Computed values

Crystal; Space group; Theory; Result
MgIn2; Cmmm; linear response in PBEsol; λ 0.59
Ra2MoO5; Pna2_1; DFT-r2SCAN; "volumetric mass density 7.84 g/cm³; ΔE vs. competing phases -31 meV/atom; cohesive energy E_c 5.58 eV per atom"
witherite (BaCO3); -; DFT-r2SCAN; theoretical bandgap energy 5.00 eV
B2S3; Cm; r²SCAN with independent particles and HSE06's gap, at 589 nm; "refractive-index anisotropy Δn at 589 nm (when below the direct energy gap) 0.623; refractive index at 589 nm (for photon energies below the direct gap) 2.08"
KIn5S8; C2/m; DFT-r2SCAN; mean atomic volume 24.0 Å3/atom
Ca3BiSb; R-3; r²SCAN with independent particles and r²SCAN's gap; "independent-particle electronic dielectric constant 8.13; spread in the absorption edge across light polarizations 0.31 eV"
InOCl; Pmmn; DFT-r2SCAN; high-frequency relative permittivity 3.45
Mg2Ga2O5; C2/m; DFT-r2SCAN; CBM effective mass 0.33 m_0
GaVO4; Cmcm; DFT-r2SCAN; "m_pol* (large hole polaron) 3.364 m_0; dimensionless Fröhlich parameter α (holes) 2.85; large hole polaron binding energy 214.9 meV; ⟨ħω_LO⟩ 73 meV; optical dielectric constant entering the Fröhlich polaron model 4.14; zero-frequency permittivity ε(0) used in polaron modelling 10.4"
Tl3In2F7; P1; optB86b-vdW; ΔH_f -2.07 eV per atom
LaAgNb4O12; P1; DFT-r2SCAN; ΔH_f -2.83 eV per atom
RbBi2Br7; P-1; DFT-HSE06; theoretical bandgap energy 3.70 eV